substitutional C at the Ta site 1.3 Å below the Al-terminated Al₃Ta(110) surface, C displaced from the lattice site after relaxation
functional: r2SCAN+rVV10 on rescaled rev-vdW-DF2 geometries
remark: the same calculation in rev-vdW-DF2 missed its lab check on pure metals
substitution energy (C taken from gaseous CH4 minus 2 H2, Ta returned to solid Ta): 4.94 eV
segregation energy (from the like site 4.0 Å deep, negative if this site is favored): -0.02 eV

wz-AlN:Mg,Si with 16.7% Mg and 16.7% Si as percentages of all cation sites, (0001) film, in-plane biaxial strain +3%, a single quasi-random Al₃₂Mg₈Si₈N₄₈ configuration
functional: r2SCAN+rVV10
volume per cation site: 21.79 Å³
c/a ratio: 1.522
mean internal parameter u: 0.3908
mean in-plane stress (positive if tensile): 11.6 GPa

amorphous indium gallium zinc oxide with an atomic ratio of In:Ga:Zn = 2:1:2, O atom (bonded to 1 In, 1 Ga and 2 Zn; 2.79 Å from the defect) at an O vacancy holding one H (charge +1; as H on metal; the missing O was bonded to 1 In, 1 Ga and 1 Zn; nearest metals Ga at 1.8 Å, Zn at 1.9 Å, In at 2.2 Å, In at 3.5 Å and Ga at 3.5 Å)
functional: LAK on r2SCAN geometries
remark: such values missed their lab check; a learned potential made the glass
quadrupole coupling C_Q of ¹⁷O: 3.19 MHz

wurtzite AlN [P6₃mc, #186], vacancy–carbon complex (Va_{N}–C_{N}), most stable geometry for each charge state
functional: r2SCAN
remark: its two charges lie on unlike sites or axes; not checked against measurements
transition level above valence band (+2/+1): 0.75 eV
pressure coefficient of the transition level's height above the valence band (+2/+1): -34 meV/GPa
pressure coefficient of the transition level's depth below the conduction band (+2/+1): 76 meV/GPa

OH-functionalized amorphous SiO₂ at 4.1 OH/nm², etch step (*O)Si(OH)3 + HCOOH(g) → *OH + Si(OCHO)(OH)3(g) (HCOOH breaking the last Si-O back bond; once the site has reacted with 2 H2O), reaction site: Si, initial bonds to O: 1.61, 1.61, 1.63 and 1.65 Å, bond broken: 1.63 Å, cell area: 1.45 nm²
functional: transition-state theory on RPBE//r2SCAN+rVV10
remark: r2SCAN+rVV10 missed its lab check on barriers; a higher saddle may lie on the way; one patch of a glass that a learned potential made; one site of one small amorphous model; the products lie above the transition state; the surface is metastable, as it has a lower form
log10 of the rate of crossing the barrier in s⁻¹ (from the gas at 1 Torr, per free site, 250 °C): -21.4
log10 of the rate of crossing the barrier in s⁻¹ (from the gas at 1 Torr, per free site, 600 °C): -12.9
log10 of the rate constant of crossing the barrier in s⁻¹ (from the adsorbed state, 25 °C): -26.9

flat (110) face of OsAl in the CsCl structure, with no adatoms or overlayer, surface cell area 102 Å²
functional: PBEsol with spin–orbit coupling + Boltzmann transport
remark: the same calculation in r2SCAN missed its lab check on pure metals; the bare face reconstructs in this cell
diffuseness 1 - p of electron scattering (share of drift momentum lost, 0 if specular): 0.474
added resistivity times thickness per surface of a thick film (averaged over current directions): 5.51 μΩ cm nm
added resistivity times thickness per surface of a thick film (current along [001]): 2.56 μΩ cm nm
added resistivity times thickness per surface of a thick film (current along [1-10]): 8.44 μΩ cm nm
diffuseness 1 - p of electron scattering (share of drift momentum lost, 0 if specular) (before relaxation): 0.408
added resistivity times thickness per surface of a thick film (if it were fully diffuse): 11.63 μΩ cm nm

a-InGaZnO₄ (cooling rate 3 K/ps), O atom (bonded to 1 Ga and 2 Zn at 1.81 to 2.04 Å), undefected host, quenched structure no. 5
functional: HSE06 on r2SCAN geometries
remark: such values missed their lab check; a learned potential made the glass
quadrupole coupling C_Q of ¹⁷O: 4.51 MHz

H transfer from adsorbed cyclo[CH(SiH₃)CHCHCHCH] to the Si-terminated tetragonal MoSi₂(112) surface to form adsorbed cyclo[CH(SiH₂)CHCHCHCH]
functional: optB88-vdW//rev-vdW-DF2
remark: not checked against measurements; the surface itself rearranges
reaction energy (each species adsorbed separately): -0.67 eV

hydrogenated amorphous silicon-carbon alloy (a-SiC:H) with 42 at.% H (model composition Si₄₀C₄₄H₆₀), reaction Si-Si + H2O → Si-OH + H-Si of one molecule with one Si-Si bond, at one 2.4 Å bond picked for a low transition state, with the attacked Si bonded to 3 C and 1 Si, and the leaving Si to 3 C and 1 Si at angles of 96°, 101° and 118° to the bond, with the molecule beside it, before it reacts
functional: r2SCAN+rVV10
remark: the glass is a bond-switching model
Bader charge of the attacked Si: 2.08 e
Bader charge of the leaving Si: 2.01 e
Bader charge of the molecule's O: -1.25 e
Bader charge of the transferred H: 0.61 e

interstitial F at the coincidence interface of Al-terminated θ-CuAl2(001) with TiN(001), one solute atom per 0.72 nm², matched at 1:4 surface cells, rotated by 0°, TiN strained by 0.3% and 0.3%
functional: r2SCAN
remark: this method missed its lab check; an idealized interface, with no sites tried inside the TiN
Rice-Wang change in the work of separation per solute atom (negative if embrittling) (solute on the TiN fracture surface): -0.50 eV
change in the work of separation per area (solute on the TiN fracture surface): -0.11 J/m²

free-standing (111) slab of nonpolar orthorhombic (Pbcn) ZrO₂ with 5 cation layers, indices w.r.t. 5.0×5.6×5.2 Å cell, O swapped for 2 F on both sides, 2× per side per 48 Å²
functional: one-shot HSE06 on r2SCAN+rVV10 orbitals and geometries
remark: not checked against measurements
energy of the crystal that it was cut from relative to the bulk monoclinic (P21/c) phase: 108.6 meV per cation

amorphous HfO2 with 6.7 OH per nm², reaction O-H* + HfCp2Me2 → O-Hf(C5H5)Me2* + CpH (HfCp2Me2 = bis(cyclopentadienyl)dimethylhafnium), 1.19 nm² cell, gas at 10 Pa
functional: transition-state theory on HSE06-D3(BJ)//r2SCAN+rVV10
remark: r2SCAN+rVV10 missed its lab check on sticking probabilities; one patch of a glass that a learned potential made; with estimated vibrations
log10 of the net rate per site in s⁻¹, ignoring competing reactions (150 °C): -4.9
log10 of the net rate per site in s⁻¹, ignoring competing reactions (250 °C): -2.2
log10 of the net rate per site in s⁻¹, ignoring competing reactions (350 °C): -2.1
log10 of the net rate per site in s⁻¹, ignoring competing reactions (450 °C): -2.2

tetragonal Hf₀.₇₅Zr₀.₂₅O₂ in P42/nmc with non-compensating O vacancies at 6.25% of the O sites, cell and ions relaxed to zero stress, single Hf₂₄Zr₈O₆₀ SQS cell
functional: HSE06
remark: not checked against measurements
shortest edge of the pseudocubic cell: 5.063 Å
middle edge of the pseudocubic cell: 5.064 Å
longest edge of the pseudocubic cell: 5.168 Å

amorphous Al2O3 with 7.2 OH per nm², reaction O-H* + MoO2Cl2 → O-MoO2Cl* + HCl at a full inhibitor layer of dichlorodimethylsilane (bound by SiMe2Cl2 + H* → SiC2H6Cl* + HCl; 3.6 per nm²), 1.11 nm² cell
functional: HSE06-D3(BJ)//r2SCAN+rVV10
remark: not checked against measurements; one patch of a glass that a learned potential made; the slab has a lower form
transition-state energy (relative to the separated reactants): 1.97 eV
activation barrier (from the adsorbed state): 2.51 eV
reaction energy (from the separated reactants to the adsorbed products): 1.68 eV
reaction energy (from the separated reactants to the separated products): 0.72 eV

gas-phase dissociative electron attachment e⁻ + InMe(NCO) → InMe + NCO⁻
functional: CCSD(T)//ωB97X-D3(BJ)
remark: not checked against measurements
thermochemical threshold energy at 0 K: -1.01 eV

Pd_6/TiN(111)-Ti (clean surface, Ti-terminated), non-reacted adsorption configuration
functional: PBEsol
remark: the same calculation in r2SCAN+rVV10 missed its lab check; a larger cell may hold a lower, longer shape; the slab's magnetism may be an artefact
energy of the heaped or upright form less the flat-lying form: 2.75 eV